At the r2SCAN + one-dimensional multiphonon theory with HSE06 coupling level, Se on Zn's site in zinc-blende ZnSe (F-43m) (net spin 0 μB at charge 0 and 1 μB at charge -1) (remark: a lower electronic state was found; one vibration describes it poorly; from an extrapolated curve; other routes probably dominate; such values missed their lab check badly, and real capture can be far faster) shows a direct multiphonon capture cross-section at 300 K (hole capture at charge -1) of 2e-16 cm².
At the r2SCAN + T-matrix and Boltzmann transport level, a Ba atom occupying a C lattice site in 4H-CSi (P63mc) (4H, C(h) site, charge state +2, 2 unpaired electrons, free-carrier scattering neglected, defect concentration 1×10²⁰ cm⁻³, directionally averaged) (remark: this method missed its lab check on dopants that give free carriers; leaves out scattering by the defect's spin or reorientation) shows a lattice thermal conductivity at 300 K (with only the defect's mass change) of 148 W/(m K).
According to LAK with a full core hole on r2SCAN geometries, an O atom (neighbours Zn at 1.97 Å (which has 4 O), Zn at 2.01 Å (4 O), Zn at 2.01 Å (4 O), Zn at 2.10 Å (4 O); 2.02 Å from the defect) at an O vacancy (charge +2; the missing O was bonded to 4 Zn; nearest metals Zn at 1.9 Å, Zn at 2.0 Å, Zn at 2.1 Å, Zn at 2.9 Å and Zn at 3.3 Å) in amorphous In-Zn-O with In:Zn = 1:5 (smeared by 1 eV, energy axis anchored to the peak position measured for ZnO) (remark: such values missed their lab check; a learned potential made the glass) has an onset of the O K-edge absorption (where the cross-section reaches 0.25 Mb) of 531.85 eV, a centroid of the O K-edge absorption (over 528 to 548 eV) of 538.37 eV, a peak energy of the O K-edge absorption (1st of 2 peaks) of 534.5 eV and a peak energy of the O K-edge absorption (2nd of 2 peaks) of 547.2 eV.
According to B3LYP-D4/C-PCM, the fourth intermediate in the aqueous cleavage of the Si-O bond of SiF3-OSi(OH)3 (a cluster model of SiO2) by acid hydrolysis with H3O⁺ (2 further explicit waters, etchant at 1 mol/L, associative path; at this point: adduct) has a Si-O distance (bond to the leaving group) of 2.087 Å.
At the r2SCAN on r2SCAN+rVV10 geometries level, a surface O atom (bonded to Si, and to Sc of the adsorbate; 0.4 Å below the adsorbate-free surface's top heavy atom) beside the adsorbed product of the step O-Sc(C5H5)2* + O3 → O-Sc(C5H5)(C5H5O3)* (earlier: ScCp3 binds at O-H and loses Cp as CpH) on α-cristobalite SiO2(101) surface with 4.9 single silanol groups per nm² (surface concentration Γ = 0.61 nm⁻²) (remark: the product may have lower forms) shows a Bader charge of O (ground state) of -1.49 e and a Bader charge of O (with the core hole, counting its charge) of -0.85 e.
According to DFT (r2SCAN), a Zn atom (bonded to 4 O; to 5 O without the defect; 2.11 Å from the defect) at an O vacancy (charge +2; the missing O was bonded to 2 Ga and 1 Zn; nearest metals Zn at 2.1 Å, Ga at 2.4 Å, Ga at 2.6 Å, Ga at 2.9 Å and Ga at 3.2 Å) in amorphous Ga-Zn-O with Ga:Zn = 5:1 (remark: not checked against measurements; a learned potential made the glass; without the cell's charged background, about 0.2 eV higher per unit of positive charge; with the core hole its sign may differ) has an initial-state Zn 1s binding-energy shift (relative to its element's mean in the defect-free film) of 0.56 eV and an initial-state Zn 1s binding-energy shift (relative to the same atom without the defect) of 0.62 eV.
According to RPBE-D3(0) on r2SCAN+rVV10 geometries, one Si atom on unsupported pristine monolayer WS2 in the 1H phase (remark: barely checked against measurements; a lower state that displaces an atom of the sheet isn't counted) has a binding energy (at its deepest site, against the free atom, positive if bound) of 1.41 eV.
At the DFT (PBEsol) level, the band of the S-H stretch of weakly hydrogen-bonded SH2 bonded to Zn (the higher in wavenumber of 2 such; one mode per cell) at the reacting site before the step S-H* + HfCl4 → S-HfCl3* + HCl on cubic (zinc-blende) ZnS(110) with H2S adsorbed two-thirds molecularly and one-third dissociatively as SH and H, at one molecule per surface Zn site (1.2 nm² surface cell) shows a harmonic wavenumber of 2280 cm-1.
At the PBEsol ΔSCF on HSE06 geometries level, an added Se atom (bonded to 1 N at 1.93 Å and 2 Si at 2.34 to 2.72 Å; 5.3 Å into the amorphous Si3N4 from the interface) at an N dangling bond (backed by two Si) with Se in place of the N (charge +2; 5.3 Å into the amorphous Si3N4 from the interface) in a stack of layer of SiO2 on top of Si3N4 (remark: atoms' shifts narrowly missed their lab check; one small model of the interface; a final state kept from drawing electrons into an empty level) shows a difference of the Se 3d binding energy from that of gaseous H2Se (the solid's counted from the valence band maximum of amorphous Si3N4, and the gas's from the vacuum level) of -6.21 eV.
According to DD-PBE0 on HSE06 geometries, the Mg-Ti pair (Mg_Hf–Ti_Hf) in monoclinic HfO2 (charge -1, spin 1/2, about C1 symmetry, nucleus: O with 2 Hf at 2.01 to 2.02 Å and 1 Mg at 2.09 Å, 2.7 Å from the atom with the most spin) (remark: this charge is never the stable one) has an isotropic ¹⁷O hyperfine coupling a of -7.38 MHz, an axial ¹⁷O hyperfine coupling b (A∥ = a + 2b) of -8.25 MHz, a quadrupole coupling eQVzz/h of ¹⁷O of 1.26 MHz and a net spin on the atom (in its Voronoi cell) of 0.047 electrons.
According to hybrid DFT (HSE06), a Si vacancy with added 4 H near the interface of HfO2/SiO2 on Si(001) (3.0 Å deep in Si, interface 1, top SiO2/Si(001) interface) (remark: one site in one model; a nearby site is lower; a lower state of another sort isn't counted; not checked against measurements) has a binding energy (positive if bound) relative to 4 free H atoms (charge 0 before and after) of 12.38 eV, a binding energy (positive if bound) relative to 4 free H atoms (Fermi level at the VBM of Si) of 12.28 eV and a binding energy (positive if bound) relative to 4 free H atoms (Fermi level at mid-gap of Si) of 12.38 eV.
At the RPBE ΔSCF on r2SCAN+rVV10 geometries level, a Cu atom (in C5H7CuO2; bonded to O, and to 3 Al of the surface) of the adsorbed product of the step Cu(acac)2 → Cu(acac)* + acac* on bare Al(111) (coverage 0.91 per nm²) (remark: its lab check passed, but had no case like this; its calibration, in a metal, may not carry over; the product may have lower forms; less sure for a transition metal in a compound) shows a core-level Cu 2p3/2 binding energy (from the Fermi level, calibrated to one measured line) of 932.99 eV.
At the HSE06 on r2SCAN geometries level, an O atom (bonded to 3 In and 1 Zn; 3.19 Å from the defect) at an O vacancy with one H 2.2 Å away (charge -1; as H on metal; the missing O was bonded to 2 Ga and 1 Zn; the metals nearest to the vacant site are Ga at 1.6 Å, Zn at 1.7 Å, Ga at 2.7 Å, Zn at 3.1 Å and Zn at 3.2 Å) in amorphous mixed oxide of indium, gallium and zinc in the atomic proportions 1:1:2 (remark: such values missed their lab check; a learned potential made the glass; metals trap two of the electrons, and in HSE06 such forms are almost never as stable as charge +1; includes a lasting rearrangement of the glass) shows a quadrupole coupling C_Q of ¹⁷O of 2.05 MHz.
At the ωB97X-D3(BJ) level, gaseous TeMe(OSiMe3)⁺ (doublet, cation of: methyl(trimethylsiloxo)tellurium) shows a Te-C distance (center to ligand) of 2.083 Å, a Te-O distance of 1.858 Å and a C-Te-O angle of 94 degrees.
According to transition-state theory on HSE06-D3(BJ)//r2SCAN+rVV10, the reaction SiHCl2* → SiHCl* + Cl* (decomposition of an adsorbed fragment; the group's Cl moves to a surface Si atom that is three or more bonds from its site, and its Si atom bonds to a surface Si atom that is two bonds from its site) at the two atoms of one dimer (Si-SiHCl2 and Si-H) on Si0.5Ge0.5(001)-(2×1) at the Si in-plane lattice parameter (ε = −2.0%), otherwise clean (2.36 nm² supercell) (remark: r2SCAN+rVV10 missed its lab check on barriers; a state with two lone dangling bonds may have a lower, spin-polarized form; one random arrangement of the alloy) has a log10 of the rate constant of crossing the barrier in s⁻¹ (400 °C) of 7.6, a log10 of the rate constant of crossing the barrier in s⁻¹ (600 °C) of 8.7, a log10 of the rate constant of crossing the barrier in s⁻¹ (800 °C) of 9.4 and a log10 of the rate constant of crossing the barrier in s⁻¹ (1000 °C) of 9.8.
According to DFT (r2SCAN), an O atom (bonded to 3 In and 1 Ga; 2.47 Å from the defect) at an O vacancy holding one H (charge +1; as H on metal; the missing O was bonded to 2 In and 1 Ga; nearest metals Ga at 2.0 Å, In at 2.1 Å, In at 2.2 Å, In at 3.4 Å and In at 3.6 Å) in amorphous In-Ga-O with In:Ga = 2:1 (remark: not checked against measurements; a learned potential made the glass; includes a lasting rearrangement of the glass; without the cell's charged background, about 0.2 eV higher per unit of positive charge; with the core hole its sign may differ) has an initial-state O 1s binding-energy shift (relative to its element's mean in the defect-free film) of 0.33 eV and an initial-state O 1s binding-energy shift (relative to the same atom without the defect) of 0.32 eV.
According to optB88-vdW//rev-vdW-DF2, the reaction Mo(CH2CHCH2)Cp(CO)2* → Mo(CH2CHCH2)(CO)2* + (Cp)* on Mo(111) (remark: the same calculation in rev-vdW-DF2 missed its lab check; the barrier may be far too high, as the path may not begin at the reactant's lowest pose; only an estimate, as no saddle converged) has an activation barrier from the adsorbed reactant of 1.27 eV and an energy of the transition state relative to the gas-phase reactant of -3.35 eV.
According to r2SCAN+rVV10 on rev-vdW-DF2 geometries, an ordered monolayer of the amine C6H7N (R-NH2 → RNH2*, R = phenyl) on clean Cu(100) (molecular coverage 4.51 nm⁻², 2 per periodic cell) (remark: not checked against measurements; not every molecule is bonded to the surface) has a reaction energy per molecule (from the uncoated surface and the gas, negative if favourable) of -1.04 eV.
At the r2SCAN+rVV10 on r2SCAN geometries level, one W interstitial in FSG (SiOF) with 7% F (+1 charge state, average over supercells) (remark: not checked against measurements; the glass is a bond-switching model; a lower path may be missing) shows a barrier to migrate 10 Å from its lowest site of 2.05 eV.
At the binary-encounter-Bethe (BEB) theory on G0W0 levels//ωB97X-D3(BJ) level, gaseous MoOBr3 (name: tribromooxomolybdenum) (remark: not checked against measurements) shows a total electron-impact ionization cross section at 70 eV of 18.4 Å², a total electron-impact ionization cross section at 100 eV of 17.6 Å², a total electron-impact ionization cross section at 200 eV of 13.6 Å², a total electron-impact ionization cross section at 500 eV of 7.83 Å² and a total electron-impact ionization cross section at 1000 eV of 4.71 Å².
At the ωB97X-D3(BJ) level, gaseous Ni(OH)Cl shows a dipole moment of 2.24 D.
According to DFT (r2SCAN), Be (P63/mmc) (tensile loading in the [2-1-10] direction, uniaxial stress state) has a true tensile stress (at 1% tensile strain) of 3.07 GPa, a true tensile stress (at 2.5% tensile strain) of 7.19 GPa, a true tensile stress (at 5% tensile strain) of 12.8 GPa, a true tensile stress (at 7.5% tensile strain) of 17.2 GPa, a true tensile stress (at 10% tensile strain) of 20.2 GPa and a true tensile stress (at 12.5% tensile strain) of 21.6 GPa.
According to r2SCAN+rVV10, a 6-atom Re cluster on Ta(110) (unreacted with the surface) (remark: this method missed its lab check) has an energy of the heaped or upright form less the flat-lying form of 2.04 eV.
At the B2GP-PLYP-D3(BJ)//ωB97X-D3(BJ) level, PF3⁻ formation from Fe(CO)3(PF3) by gas-phase DEA with loss of neutral Fe(CO)3 (remark: not checked against measurements; a ground state's spin is unsure; spin-contaminated) shows a thermochemical threshold energy at 0 K of 2.19 eV.